Q: What does DFT (r2SCAN) give for the (11-20) facet of GaIn2As3 [P3m1] (8.4-Å-thick slab)?
A: The calculated band gap is 1.31 eV.

In experiments on bulk InSn (phase not stated), the band gap is 0 eV (a metal, no gap).
Q: What does DFT-PBE give for the (110) surface of InSn [P4/mmm] (11.7 Å film)?
A: The calculated band gap is 0.00 eV.

Task: estimate the DFT-PBE result for a (10-10) slab of SnAuY (~8 Å thick, outermost Sn replaced by Ga).
Answer: calculated band gap 0.00 eV

Task: estimate the DFT-PBE result for an atomically thin sheet of Zr4S4TeSe3.
Answer: calculated band gap 0.41 eV

Task: estimate the DFT (r2SCAN) result for SnHf2GeO8 [Immm].
Answer: calculated band gap 2.42 eV

Q: What does hybrid DFT (HSE06) give for the (11-20) facet of ZnBe3S2Te2 [R3m] (3.8-Å-thick slab)?
A: The calculated band gap is 4.07 eV.

Q: What does DFT (r2SCAN) give for the (100) facet of Al4CuRu [I422] (5.9-Å-thick slab)?
A: The calculated band gap is 0.00 eV.

Task: estimate the r²SCAN+rVV10 result for Lu3YMg2 [C2].
Answer: calculated band gap 0.00 eV

Task: estimate the hybrid DFT (HSE06) result for an atomically thin sheet of BiSnSbTe4 [R3m] (layer number N = 1).
Answer: calculated band gap 0.91 eV

Q: What does hybrid DFT (HSE06) give for a sheet of BiNbSe4?
A: The calculated band gap is 0.00 eV.

Task: estimate the DFT-PBE result for the (10-10) facet of VTa2C3 [P-3m1] (5.4-Å-thick slab).
Answer: calculated band gap 0.00 eV

Q: What does HSE03 give for Hg7Se2Te5 [Cm] (remark: doubtful: the step to a band edge, which was taken from another method's bands, may not hold here)?
A: The calculated band gap is 0.00 eV.